DFT results

r2SCAN meta-GGA predicts that a Si dangling bond (backed by two N and one O) with added H near the interface of Si4O5N2 on Si(001) (4.1 Å into the amorphous Si4O5N2 from interface 1) (remark: one site in one model; shallow levels aren't counted; a lower structure may be missing) has a Fermi-level-independent charge state within the band gap of Si of 0.00 e.
HSE06 hybrid DFT predicts that a regular Si-Si bond near the SiO₂/Si(110) interface (model 2) (1.9 Å into the Si from interface 2, at a site bonded to 1 O + 3 Si) (remark: one site in one model; shallow levels aren't counted) has a Fermi-level-independent charge state within the band gap of Si of 0.00 e.
HSE06 hybrid DFT predicts that a Si dangling bond (backed by three Si) with added H near the interface of HfO2/SiO2 on Si(001) (model 2) (0.8 Å into the Si from interface 1, the upper (001) face of Si against SiO2) (remark: one site in one model; shallow levels aren't counted; a lower structure may be missing) has a Fermi-level-independent charge state within the band gap of Si of 0.00 e.
HISS predicts that Sb substituting for the Si atom at a dangling-bond site (three Si back bonds) near the HfO₂/Si(001) interface (0.7 Å into the Si from interface 2, the lower (001) face of Si against HfO2) (remark: one site in one model; shallow levels aren't counted) has a Fermi-level-independent charge state within the band gap of Si of 0.00 e.